First-principles data

formula  system  method  remark  log₁₀[r(1 Torr, 25 °C)/s⁻¹] for reaction from the gas phase (r per free site)  log₁₀[r(1 Torr, 250 °C)/s⁻¹] for reaction from the gas phase (r per free site)  log₁₀[r(1 Torr, 600 °C)/s⁻¹] for reaction from the gas phase (r per free site)  log₁₀[k(25 °C)/s⁻¹] for reaction from the adsorbed complex
Si(110), with one H on each top Si atom  etch step (*Si)(*SiH)2SiH + NH3(g) → (*Si)(*SiH)SiH(NH2) + *SiH2 (NH3 breaking the Si-Si chain bond), 1.25 nm² cell  transition-state theory on r²SCAN+rVV10  this method missed its lab check on barriers  -24.6  -13.0  -6.6  -18.4